{"compound": "thermal Rh ALD on a Rh(111) substrate (precursor: Rh(EtCp)(CO)2, first co-reactant: O3, second co-reactant: H2)", "system": "doses: 10 Pa for 2 s then 100 Pa for 10 s then 100 Pa for 10 s, with 5 s purges", "method": "a mean-field microkinetic model on optB88-vdW//rev-vdW-DF2 (worse than guessing on published processes)", "remark": "this model missed its lab check; depends on steps whose barriers are unknown; the model has no sink for the precursor's carbon, so any that stays limits growth; self-limited growth", "net Rh deposition per ALD cycle at 200 °C [atoms/nm²]": 4.3, "net Rh deposition per ALD cycle at 300 °C [atoms/nm²]": 13, "net Rh deposition per ALD cycle at 400 °C [atoms/nm²]": 22}